First-principles data

formula	symmetry	system	theory	remark	result
a-SiO2 surface at a coverage of 4.1 OH/nm²	-	band of the rock of CH3 bonded to N (mixed with the N-C stretch of CH2 bonded to C and N; rock of CH3 bonded to C; the higher in wavenumber of 2 such; 2 modes per cell) at the reacting site after the step O-H* + Hf(NEtMe)4 → O-Hf(NEtMe)3* + HNEtMe, 1.5 nm² cell	rev-vdW-DF2	such values missed their lab check in r2SCAN+rVV10; one small patch, and a learned potential made the glass; the product may have lower forms	harmonic wavenumber (intensity-weighted mean) 1198 cm-1
hexagonal La2O3	P-3m1, trigonal	La-site Al (Al_La), charge 0, C3 but nearly C3v symmetry, local vibrational mode: the 2nd highest of 3, mostly of atoms other than the defect's Al	PBEsol at r²SCAN's lattice	its lab check passed, but had no case like this	harmonic wavenumber 635 cm-1
β-Si3N4(0001) functionalized with NH2 at 6.0/nm² and NH at 6.0/nm²	-	band of the Si-N stretch of NH2 bonded to Si (mixed with the motion of the slab's own bonds; 3 modes per cell) at the reacting site before the step N-H* + Hf(NMe2)4 → N-Hf(NMe2)3* + HNMe2, 1.5 nm² cell	PBEsol	such values missed their lab check in r2SCAN+rVV10	harmonic wavenumber (intensity-weighted mean) 823 cm-1
zinc-blende SiGe	F-43m, cubic	O–H defect pair (O_i–H_i), an ordered alloy, charge -1, Cs symmetry, local vibrational mode: the 3rd highest of 8, shared by the defect's O and H	PBEsol at r²SCAN's lattice	-	harmonic wavenumber (64-site cell, one k-point) 840 cm-1
gaseous MoO3⁺	-	doublet, cation of: molybdenum trioxide	ωB97X-D3(BJ)	-	harmonic wavenumber (mode 1 of 6 in ascending order) 222 cm-1; harmonic wavenumber (mode 2 of 6 in ascending order) 231 cm-1; harmonic wavenumber (mode 3 of 6 in ascending order) 381 cm-1; harmonic wavenumber (mode 4 of 6 in ascending order) 726 cm-1; harmonic wavenumber (mode 5 of 6 in ascending order) 1070 cm-1; harmonic wavenumber (mode 6 of 6 in ascending order) 1131 cm-1
beta-Ga2O3	C2/m	N on O's site next to a vacancy of Ga, charge +4, at a 4-fold site of Ga and a 4-fold site of O, C1 but nearly Cs symmetry, local vibrational mode: the highest of 3, mainly a stretch of O-N	RPBE at r²SCAN's lattice	its lab check passed, but had no case like this	harmonic wavenumber 1382 cm-1
hydroxylated m-HfO2(-111) with 2.3 terminal and 2.3 bridging OH groups per nm²	-	band of the bend of OH bonded to two Hf (the higher in wavenumber of 2 such; one mode per cell) at the reacting site before the step OH* + CF3COOH → O2CCF3* + H2O, 1.3 nm² cell	r²SCAN+rVV10	such values missed their lab check in r2SCAN+rVV10	harmonic wavenumber 1088 cm-1; harmonic wavenumber with D in place of H 789 cm-1
otherwise hydrogen-covered germanium (110) face	-	gain peak (mostly the Ge-H stretch of GeH bonded to three Ge) in the infrared difference spectrum (after less before, reacting groups only, field normal to the surface, 20 cm-1 line width) of the step SiH4(g) → SiH3* + H* (at two bonded surface atoms (bare Ge and bare Ge)), 1.4 nm² cell	r²SCAN+rVV10	the product may have lower forms	harmonic wavenumber 2044 cm-1